Calculated properties

Calculations on GdNi7O12 (Im-3) with r²SCAN yield a volume of 9.2 Å³ per atom.